At the a learned potential, quasi-harmonic to first order, on a structure that the potential relaxed and DFT didn't level, ZrFe4As2 [P4_2/mnm] shows a thermal expansion coefficient along the c axis at room temperature from a machine-learned potential of 4.9 ppm/K.
According to a learned potential, quasi-harmonic to first order, on a structure that the potential relaxed and DFT didn't, Fe2VSb3O12 [I4_1md] has a thermal expansion coefficient along the c axis at room temperature from a machine-learned potential of 3.9 ppm/K.